Calculated properties

Formula  Symmetry  Theory  Formation energy per atom [eV/atom]
AgOsLa$_{2}$C  P4/mmm, no. 123  r²SCAN  -0.3
AgTlK$_{2}$Cl$_{6}$  P2$_{1}$/c, no. 14  r2SCAN+rVV10  -1.5
ordered Zr$_{0.5}$Ti$_{0.5}$Zn$_{2}$  Pmmm, no. 47  r²SCAN  -0.3
Al$_{2}$Rh$_{6}$B  Fm-3m, no. 225  r²SCAN  -0.6
Sc6Ni18Si11  Immm  r²SCAN  -0.8
YHI$_{2}$  R3m, no. 160  r2SCAN+rVV10  -1.4
Zn$_{6}$Au$_{8}$Ag  R-3, no. 148  r²SCAN  -0.2
Al$_{2}$Ga$_{5}$  C2/c, no. 15  r²SCAN  0.1
Ti2Si  P-62m  r²SCAN  -0.7
UIn$_{2}$KBr$_{8}$  P2/m, no. 10  r2SCAN+rVV10  -1.3
Cu3SiTe4  I-42m  r2SCAN+rVV10  -0.1
ordered Cs$_{0.5}$Na$_{0.5}$Ge  P2$_{1}$/c, no. 14  r²SCAN  -0.3
ZrSc$_{2}$S  R3m, no. 160  r²SCAN  -1.0
MoNaRbF$_{6}$  P-31c, no. 163  r2SCAN+U  -2.9
GaZn$_{5}$Ni$_{6}$  P2/m, no. 10  r²SCAN  -0.3
C$_{3}$H$_{10}$N$_{2}$O$_{3}$  P2$_{1}$/c, no. 14  r2SCAN+rVV10  -0.6